| Crystal | Symmetry | Method | Remark | Energy relative to the composition-weighted average of MnFe4Pd2Ni and CuFe4Pd2Ni in their P4/mmm forms [meV atom⁻¹] |
|---|---|---|---|---|
| Ni2Pd4Fe8CuMn | I4/mmm, tetragonal | r²SCAN | doubtful: it includes the strain energy of another functional's geometry | 35.68 |